Calculated properties

Y3Zn2 in P4/mmm by DFT (r2SCAN) -> mean Bader basin volume (Y) 22.0 Å³, mean Bader basin volume (Zn) 28.4 Å³
CuMnP$_2$O$_7$ in C2, No. 5 by r2SCAN+U -> mean Bader basin volume (Cu) 10.2 Å³, mean Bader basin volume (Mn) 10.4 Å³, mean Bader basin volume (P) 2.7 Å³, mean Bader basin volume (O) 13.8 Å³